formula & space group & system & functional & remark & result \\
\hline
LaSb (100) covered by In (001) & - & - & r2SCAN+rVV10 & - & interface separation energy 0.890 J/m²; shortest nearest-neighbour distance across the interface 3.53 angstrom; work function of In minus that of LaSb 0.198 eV \\
monolayer Bi2Te3 on TiN(100) & - & - & r2SCAN+rVV10 & - & energy per unit area to separate the interface into unrelaxed slabs 0.640 J/m²; interface distance d 3.08 angstrom; work function Φ of the contact 2.88 eV; vacuum-level shift ΔE$_{vac}$ upon sheet adsorption 1.20 eV \\
cubic ZrO$_2$ (111) covered by TiC (100) & - & - & r2SCAN+rVV10 & - & shortest nearest-neighbour distance across the interface 2.08 angstrom; interfacial dipole energy -0.0410 eV \\
P4/nmm AcOBr(001) on I-42d CdSnP2(100) & - & - & r2SCAN+rVV10 with HSE06 band edges & - & VBO (AcOBr relative to CdSnP$_2$) -1.93 eV; CBO (AcOBr relative to CdSnP$_2$) 2.06 eV \\
I4/mmm ZrH2(101) on I41/amd BaCu2O2(100) & - & - & r2SCAN+rVV10 with HSE06 band edges & this method failed a lab check: a barrier's change between two metals on one substrate & E$_c$ − E$_F$ at the interface 0.355 eV; E$_F$ − E$_v$ at the interface 2.23 eV \\
R3m GeTe(11-20) on C2/m MgV2O6(001) & - & - & r2SCAN+rVV10 & - & interface separation energy 0.278 J/m²; shortest nearest-neighbour distance across the interface 2.08 angstrom; interfacial dipole energy -0.342 eV \\
Ti$_5$Te$_4$ & I4/m & partner: MgO(001) & a learned potential, on a structure that it relaxed and DFT didn't & - & MLIP work of adhesion to MgO(001) (MLIP-relaxed structure, no DFT relaxation) 0.31 J/m²; wetting ratio W$_{ad}$/2γ with MgO(001) (ML potential at its own optimized geometry, not DFT-optimized) 0.23; interface energy with MgO(001) (MLIP, on an MLIP-relaxed structure without DFT relaxation) 1.53 J/m² \\
Zn$_x$Cd$_{1-x}$Te (x = 0.125)/Hg$_{0.3125}$Mg$_{0.6875}$Se$_{0.625}$Te$_{0.375}$ interface grown on Zn$_{0.25}$Cd$_{0.75}$Te(001) & - & - & HSE06 + SOC & - & CBO (Hg$_{0.3125}$Mg$_{0.6875}$Se$_{0.625}$Te$_{0.375}$ relative to Zn$_{0.125}$Cd$_{0.875}$Te) -0.307 eV; VBO (Zn$_{0.125}$Cd$_{0.875}$Te relative to Hg$_{0.3125}$Mg$_{0.6875}$Se$_{0.625}$Te$_{0.375}$) 0.470 eV; theoretical bandgap of Zn$_{0.125}$Cd$_{0.875}$Te 1.30 eV; theoretical bandgap of Hg$_{0.3125}$Mg$_{0.6875}$Se$_{0.625}$Te$_{0.375}$ 1.47 eV \\